Simulation summary

## low-density a-InGaZnO4 model with ρ = 5.24 g·cm⁻³, O atom (of a hydroxyl; neighbours Zn at 2.01 Å (which has 4 O), In at 2.26 Å (6 O), In at 2.29 Å (3 O); H at 0.972 Å; 0.97 Å from the defect) at interstitial H (charge -1; as a hydroxyl; nearest metals Zn at 2.4 Å, Ga at 2.6 Å, In at 2.6 Å, In at 2.7 Å and Ga at 2.9 Å)
r2SCAN meta-GGA results
remark: not checked against measurements; a learned potential made the glass; metals trap two of the electrons, and in HSE06 such forms are almost never as stable as charge +1; without the cell's charged background, about 0.2 eV higher per unit of positive charge; with the core hole its sign may differ
initial-state O 1s binding-energy shift (relative to its element's mean in the defect-free film): 0.84 eV
initial-state O 1s binding-energy shift (relative to the same atom without the defect): 1.85 eV

## beta-silicon nitride, Au_Si center, charge 0, spin 1/2, about C1 symmetry, nucleus: Si with 4 N at 1.69 to 1.74 Å, 1.69 Å from the atom with the most spin, the higher in isotropic coupling's size of 2 such
PBEsol on HSE06 geometries results
remark: the ground state is unsure
net spin on the atom (in its Voronoi cell): 0.005 electrons

## β-Ga2O3 (C2/m) with Si on 2.5% of the Ga sites (9.5×10²⁰ cm⁻³), periodic array of neutral dopants, site beside 4 O, at the undoped r2SCAN lattice, no spin-orbit coupling
r2SCAN meta-GGA results
remark: the same calculation in HSE06 missed its lab check
theoretical change in the band gap on doping (between the host-like band edges): -0.011 eV

## gas-phase dissociation BH3(OH2)⁻ (in loosely held pieces) → BH2(OH2)⁻ (as loosely held pieces) + H
ωB97M-V//ωB97X-D3(BJ) results
remark: not checked against measurements; the ion is at best metastable; a dipole-bound anion wouldn't show in this basis
dissociation energy at 0 K: 0.84 eV